gas-phase reaction Si(CH3)3(N(CH3)2) + Si(OH)(OSiH3)3 → Si(OH)(CH3)3 + Si(OSiH3)3(N(CH3)2), second reactant: a molecular model of a lone silanol; surface modeled: silica
functional: ωB97M-V//ωB97X-D3(BJ)
remark: not checked against measurements
reaction enthalpy at 298 K: -7.2 kJ/mol
Gibbs energy of reaction at 100 °C and 1 bar: -5.1 kJ/mol
Gibbs energy of reaction at 200 °C and 1 bar: -4.8 kJ/mol
Gibbs energy of reaction at 300 °C and 1 bar: -4.5 kJ/mol
Gibbs energy of reaction at 400 °C and 1 bar: -4.3 kJ/mol

gas-phase reaction AlH2(CH3CH(CH3)O) → AlH(CH3CH(CH3)O) + H
functional: r²SCAN-D4//PBE0-D3(BJ)
remark: not checked against measurements
reaction enthalpy at 298 K: 335.9 kJ/mol

the gas-phase reaction Co(EtCp)2 → Co + [CH3][CH2][C]1[CH][CH][CH][CH]1[CH]1[CH][CH][CH][C]1[CH2][CH3]
functional: optB88-vdW//PBE0-D3(BJ)
remark: not checked against measurements; a ground state's spin is unsure
reaction enthalpy at 298 K: 480.6 kJ/mol

the gas-phase abstraction SiH2Cl2 + CH3 → SiHCl2 + CH4
functional: PW6B95-D3(BJ)//ωB97X-D3(BJ)
reaction enthalpy at 298 K: -63.9 kJ/mol

the gas-phase reaction MoOF → MoO + F
functional: ωB97M(2)//PBE0-D3(BJ)
reaction enthalpy at 298 K: 591.9 kJ/mol

the gas-phase reaction ZnCl(NMe2) → ZnHCl + MeN=CH2
functional: CCSD(T)//PBE0-D3(BJ)
remark: not checked against measurements
reaction enthalpy at 298 K: 94.5 kJ/mol

gas-phase reaction CH3NHCH2CH2N(CH3)CH3 → CH3NHCH2CH2NCH3 + CH3
functional: PBE0-D3(BJ)
remark: not checked against measurements
reaction enthalpy at 298 K: 302.2 kJ/mol
reaction entropy at 298 K and 1 bar: 179 J/(mol K)

gas-phase reaction Lu(OiPr)3 → Lu(OH)(OiPr)2 + propene
functional: ωB97M-V//PBE0-D3(BJ)
remark: not checked against measurements
reaction enthalpy at 298 K: 61.9 kJ/mol
Gibbs energy of reaction at 298 K and 1 bar: 8 kJ/mol
Gibbs energy of reaction at 500 K and 1 bar: -31 kJ/mol
Gibbs energy of reaction at 700 K and 1 bar: -70 kJ/mol

formation of Al(SiClF₂)(CH₃)₂ from Al(CH₃)₂Cl and SiF₂ via gas-phase insertion
functional: r²SCAN-D4//ωB97X-D3(BJ)
reaction enthalpy at 298 K: -82.7 kJ/mol

gas-phase reaction Sn(NMe2)4 → SnH(NMe2)3 + MeN=CH2
functional: r²SCAN-D4//PBE0-D3(BJ)
remark: not checked against measurements
reaction enthalpy at 298 K: 96.9 kJ/mol

the gas-phase reaction SiF3(NiPr2) → SiF3(NHiPr) + propene
functional: PBE0-D3(BJ)
remark: not checked against measurements
reaction enthalpy at 298 K: 72.0 kJ/mol
reaction entropy at 298 K and 1 bar: 197 J/(mol K)

gas-phase addition reaction Ru[C(CH2)3](CO)₂ + SiH₄ → RuH(SiH₃)[C(CH2)3](CO)₂, tmm: trimethylenemethane
functional: r²SCAN-D4//ωB97X-D3(BJ)
remark: the same calculation in ωB97M-V missed its lab check on transition metals' reaction enthalpies; a species has a lower, rearranged form; the bond is only partly broken in the product
reaction enthalpy at 298 K: -103.5 kJ/mol